Computed values

formula	symmetry	system	theory	remark	result
Tl3TeBr	C2/m	+3% biaxial strain in the (100) plane	HSE	without LO-TO splitting	highest Γ-point phonon frequency 97 cm^-1
triclinic SiGe₃O₈	P1	-	HSE	doubtful: it includes the strain energy of another functional's geometry	enthalpy of mixing ΔH_mix from the C2 end members GeO₂ and SiO₂ 6.028 meV per atom
Zn3SeTe2	P3m1	-	OFR2	-	orientationally averaged effective hole mass (harmonic average) 0.226 m₀
trigonal SnVS₃Se	P3m1	same cell size and shape as SnTaS₃Se	rVV10	-	total magnetic moment per atom 0.18 μB per atom
rhombohedral Al₂AsSb	R3m	-1% [112̄0] uniaxial strain	HSE	-	calculated direct gap Eg,dir 1.111 eV
tetragonal GeSi₂	I4₁/amd	-1% [100] uniaxial strain	r²SCAN	doubtful: two programs disagree under PBEsol	κL along the c axis at 300 K 52.06 W/m-K
orthorhombic MnCu₅	Cmmm	-	HSEsol	-	calculated Eg 0.00 eV
triclinic BaSrAl₄O₈	P1	-	GGA-PBEsol	-	calculated Eg 4.18 eV
rhombohedral GaAlNP	R3m	-	HSE	-	incompressibility 121 GPa
Zr5In3	Cmmm	-	HSE12s	-	N(E) within ~0.2 eV of EF 0.669 states/eV per atom
orthorhombic CsBa₂TaO₅	Immm	-	r²SCAN	without LO-TO splitting	highest Γ-point phonon frequency 678 cm^-1
tetragonal Rb₂MgSiS₄	I4̄2m	-	r²SCAN+D3(BJ)-ATM+SOC	doubtful	average electron effective mass 0.63 m₀